adsorbed layer of I atoms on Hf/N-terminated HfN(100), surface cell area 1.03 nm² by r2SCAN+rVV10//rev-vdW-DF2 (remark: not checked against measurements; the program warned about an electronic state) -> mean formation energy per adsorbate (1.0 per nm², against I2(g)) -3.01 eV, mean formation energy per adsorbate (1.9 per nm², against I2(g)) -2.91 eV, mean formation energy per adsorbate (2.9 per nm², against I2(g)) -2.83 eV, mean formation energy per adsorbate (3.9 per nm², against I2(g)) -2.78 eV, mean formation energy per adsorbate (4.9 per nm², against I2(g)) -2.76 eV, mean formation energy per adsorbate (5.8 per nm², against I2(g)) -2.59 eV
borophosphosilicate glass with three B and two P to 14 Si (modelled as Si28B6P4O75), one He atom by PBE0-D3(BJ) on r2SCAN+rVV10 geometries (remark: not checked against measurements; the glass is a bond-switching model) -> solution energy at the lowest site (from the free gas, negative if bound, median over 5 cells) -0.05 eV
capture of a free electron by vapor-phase BCl3(OH2) with dissociation to BCl3⁻ + H2O by r2SCAN-D4//ωB97X-D3(BJ) (remark: not checked against measurements) -> thermochemical threshold energy at 0 K -0.45 eV
hydroxylated wurtzite ZnO(0001) with a bridging OH density of 5.6 × 10¹⁴ cm⁻², O atom (in HOZn; bonded to H and Zn, and to Zn of the surface; accepting an H bond from O) of the adsorbed product of the step O-ZnEt* + H2O → O-Zn(OH)* + C2H6 (earlier: ZnEt2 binds at O-H and loses Et as C2H6), 0.92 nm⁻² coverage by HSE06 ΔSCF on r2SCAN+rVV10 geometries (remark: not checked against measurements; the slab has an unscreened polarization field; the product may have lower forms) -> core-level O 1s binding-energy shift (relative to O bonded to 2 H in gaseous H2O) -5.39 eV
polar dissociation of an isolated AlHCl molecule to AlH⁺ and Cl⁻ by electron impact by CCSD(T)//ωB97X-D3(BJ) (remark: not checked against measurements) -> thermochemical threshold energy at 0 K 8.36 eV
clean Pt(111) compared with amorphous HfO2 with an OH density of 6.7 nm⁻², initial uptake of MoO2Cl2 after the inhibitor acetylacetone (enol) (100 Pa; a full layer wherever it stays), gas-phase precursor at a pressure of 10 Pa by transition-state theory on rev-vdW-DF2//r2SCAN+rVV10 (no better than guessing on published processes) (remark: this method missed its lab check on sticking probabilities; first steps on ideal surfaces, not a film's selectivity; one patch of a glass that a learned potential made; the limits are for a further step that takes 1 s or no time; this approach missed its lab check on selectivity; uptake on HfO2 is rough; uptake on Pt(111) may be too high) -> lower limit of log10 of the uptake rate on Pt(111) over that on HfO2 (250 °C) -1.9, upper limit of log10 of the uptake rate on Pt(111) over that on HfO2 (250 °C) 5.6
vacant O site in amorphous In–Ga–Zn oxide (In:Ga:Zn = 4:1:1), sample mean, EF at the conduction-band edge, referenced to ½O2 by HSE06 (remark: a learned potential made the glass; not checked against measurements) -> formation energy at the most stable site (charge +2) 1.49 eV, formation energy at the most stable site (charge 0) 2.44 eV
tetragonal P42/nmc HfO2 with Ce substituting 6.25% of the cations, lattice-matched to the polar phase's (111) plane under 0% biaxial strain, own minimum-energy orientation, cation disorder from a single Hf30Ce2O64 SQS by LDA (remark: the same calculation in r2SCAN+rVV10 missed its lab check) -> energy relative to the polar Pca21 film 52.5 meV per formula unit
free-standing (001) slab of tetragonal (P42/nmc) HfO2 with 4 cation layers, orientation given in the axes of a 3.6 × 3.6 × 5.2 Å cell, both faces clean by PBEsol on r2SCAN+rVV10 geometries (remark: not checked against measurements; it may have no barrier to the lower form; only metastable) -> surface energy (mean of both faces) 1.43 J/m2, energy relative to the bulk monoclinic (P21/c) phase 701.4 meV per cation, magnitude of the difference between its faces' vacuum levels 0.00 eV
CH3C(CH)NH2* → CH3C(C)NH2* + H* on Co(0001) by RPBE//rev-vdW-DF2 (remark: not checked against measurements) -> reaction energy (each species adsorbed separately) -0.05 eV
the asymmetric 27.8° grain boundary (2 -8 7)/(-10 4 1) (Σ13) in fcc Al by r²SCAN (remark: not checked against measurements; sensitive to the k-points) -> grain boundary energy 0.62 J/m²
wurtzite-phase Al0.75Sc0.25N (0001) layer between two grounded Ta-terminated TaC (111) contacts, single-domain film of 8 cation layers, zigzag-chain ordering of the minority cation, abrupt interfaces, rocksalt TaC coherently strained to the film by TASK on r2SCAN+rVV10 geometries (remark: the same calculation in HSE06 missed its lab check) -> electron barrier (interface that the polarization points away from) 1.95 eV, electron barrier (interface that the polarization points toward) 0.96 eV, hole barrier (interface that the polarization points away from) 2.69 eV, hole barrier (interface that the polarization points toward) 3.68 eV
surface decomposition of Al(CH3)Cl* to Al(CH3)* + Cl* on the Al termination of RuAl(100) by harmonic transition-state theory on rev-vdW-DF2 (remark: this method missed its lab check on barriers) -> log10 of the forward rate constant in s⁻¹ (200 °C) 7.1, log10 of the forward rate constant in s⁻¹ (300 °C) 8.1, log10 of the forward rate constant in s⁻¹ (400 °C) 8.9, log10 of the backward rate constant in s⁻¹ (300 °C, per site at unit coverages) 11.8
adatom on Ni(111), reaction Ni* + 2 Hhfac(g) → Ni(hfac)2(g) + H2(g) at the added Ni atom (originally bonded to 3 Ni), 1.30 nm² surface cell by r2SCAN+rVV10 (remark: not checked against measurements; a structure isn't fully relaxed; another spin state is close in energy) -> overall reaction energy per atom removed -1.15 eV
SiCl3I···AlClI2 product complex formed by gas-phase ligand exchange between SiCl4 and AlI3, spin multiplicity 1 by ωB97M-V//ωB97X-D3(BJ) (remark: not checked against measurements) -> enthalpy at 298 K relative to the separated reactants -19.9 kJ/mol
substrate-free ZrO2 film 6 cation layers thick, cut parallel to the (010) plane of the antipolar Pbca crystal, hkl in the 10.1 × 5.3 × 5.1 Å cell setting, 5 H2O/51 Å² adsorbed on each face by one-shot HSE06 on r2SCAN+rVV10 orbitals and geometries (remark: not checked against measurements; some molecules are loosely bound and turn easily; sensitive to the arrangement of H) -> change in ionisation energy from the bare film (from the bulk band edge, mean of both faces) -2.30 eV
SiH3 adlayer on the Si-terminated (10-11) surface of hexagonal MoSi2, surface cell area 1.07 nm² by optB88-vdW//rev-vdW-DF2 (remark: not checked against measurements) -> mean formation energy per adsorbate (0.9 per nm², against SiH4(g) and H2(g)) -0.71 eV, mean formation energy per adsorbate (2.8 per nm², against SiH4(g) and H2(g)) -0.54 eV, mean formation energy per adsorbate (3.7 per nm², against SiH4(g) and H2(g)) -0.53 eV
a-InZnO (In:Zn = 1:1), In atom (neighbours O at 2.11, 2.16, 2.20, 2.27 and 2.36 Å; H at 1.96 Å; nearest metal Zn at 3.38 Å; 1.96 Å from the defect) at an O vacancy holding two H (charge +2; as one H on metal and a hydroxyl; the missing O was bonded to 4 In; nearest metals In at 2.0 Å, In at 2.1 Å, In at 2.4 Å, In at 2.6 Å and In at 3.5 Å) by LAK on r2SCAN geometries (remark: such values missed their lab check, which had only other elements; a learned potential made the glass) -> quadrupole coupling C_Q of ¹¹⁵In 192 MHz, field-gradient asymmetry η 0.68
NbAs (I4_1md), freestanding 0.69 nm (100) film, 4 layers of atoms, upper face decorated with ordered hydrogen adatoms (2.4 nm⁻²), J ∥ [001], T = 300 K by PBEsol on rescaled r2SCAN geometries (remark: not checked against measurements; a slightly lower magnetic state may exist) -> ballistic conductance per width (Fermi level shifted by -0.2 eV) 0.951 G₀/nm, ballistic conductance per width (Fermi level shifted by -0.1 eV) 1.70 G₀/nm, ballistic conductance per width (Fermi level shifted by +0.1 eV) 2.68 G₀/nm, ballistic conductance per width (Fermi level shifted by +0.2 eV) 2.09 G₀/nm
free-standing Hf0.5Zr0.5O2 slab (parent phase: monoclinic P21/c, orientation: (110), cation layers: 8), alternating Hf/Zr layers, coverage of 5 H2O per 38 Å² surface cell on each side by r2SCAN+rVV10 (remark: not checked against measurements) -> energy relative to the bulk monoclinic (P21/c) phase and free H2O at 0 K -269.8 meV per cation, energy of the crystal that it was cut from relative to the bulk monoclinic (P21/c) phase 0.4 meV per cation
Ta(110) whose terrace holds 4.9 Cl atoms per nm², etch step *TaCl4 + *Cl → TaCl5(g) (the Ta is an adatom, and takes Cl from the terrace), 1.23 nm² surface cell by RPBE//r2SCAN+rVV10 (remark: not checked against measurements; its electronic state is in doubt) -> reaction energy (to the adsorbed product in its lowest form found) 0.90 eV, desorption energy of the gaseous product (from its lowest adsorbed form found) 1.36 eV
bare C54-TiSi2(001), reaction MoO2Cl2 → MoO2Cl* + Cl* at a full inhibitor layer of ethanol (bound by EtOH → C2H5O* + H*; 5.1 per nm²), less one molecule per cell,, 1.57 nm² cell by optB88-vdW//r2SCAN+rVV10 (remark: not checked against measurements; other bonds change too; the inhibitors move aside, over an unknown barrier; the slab has a lower form) -> reaction energy (from the separated reactants to the adsorbed products) -2.26 eV
3C-SiC (F-43m), Mn on Si's site by r2SCAN with HSE06 band edges (remark: this method missed its lab check) -> highest stable charge 1 e, lowest stable charge -1 e
reaction Ti(CH3CH(CH3)OH)(CH3CH(CH3)O)(NH2)* → Ti(CH3CH(CH3)O)(NH2)* + CH3CH(CH3)OH* on N/Ti-terminated TiN(100) by harmonic transition-state theory on r2SCAN+rVV10//rev-vdW-DF2 (remark: the same calculation in rev-vdW-DF2 missed its lab check on barriers) -> log10 of the forward rate constant in s⁻¹ (200 °C) 9.6, log10 of the forward rate constant in s⁻¹ (300 °C) 10.2, log10 of the forward rate constant in s⁻¹ (400 °C) 10.6, log10 of the backward rate constant in s⁻¹ (300 °C, per site at unit coverages) 10.1